HSE06 on r²SCAN geometries gives an O atom (bonded to 1 In and 3 Zn at 1.89 to 2.28 Å) in amorphous InGaZnO4 of low density (5.24 g/cm³) (defect-free, quenched sample 2) (remark: such values missed their lab check; a learned potential made the glass) a ¹⁷O NMR quadrupolar coupling parameter C_Q of -2.28 MHz.